DFT results

Formula & Case & Theory & Remark & Nuclear quadrupole coupling constant C_Q of ⁶⁷Zn [MHz] \\
\hline
amorphous InGaZnO$_{4}$ & Zn atom (bonded to 5 O; 3.62 Å from the defect) at an O vacancy holding one H (charge +1; as H on metal; the missing O was bonded to 2 In and 1 Zn; nearest metals In at 2.1 Å, In at 2.1 Å, Zn at 2.3 Å, Ga at 2.9 Å and Zn at 3.1 Å) & LAK on r2SCAN geometries & such values missed their lab check; a learned potential made the glass; the structure isn't a minimum in HSE06 & -15.4 \\